Task: estimate the Boltzmann equation in r²SCAN result for SrCaYRuO₆ (Pc).
Answer: off-diagonal share of the lattice thermal conductivity at 300 K from r2SCAN Boltzmann transport 17.64 % and mean relative phonon linewidth at 300 K (r2SCAN) 2.8 %

Task: estimate the r2SCAN result for LaMoN₃ (C2/c).
Answer: V/N 16.3 A^3/atom